[OFR2] rhombohedral lanthanum niobium oxide (La6NbO12) [R-3, No. 148], Se_O defect (next to 4 La), with 8.33% selenium: N(E) within ~0.4 eV of EF = 0.231 states/eV per atom
[HISS] MoO2 [Fm-3m], (311) surface, 8.9 Å film: max. atomic spin moment ms = 1.459 μ_B